Simulation summary

GeSiO4 (P1); MACE-MPA-0 (machine-learned potential); total energy with respect to the Cm configuration with 75% unlike-atom pairs 1.569 meV per atom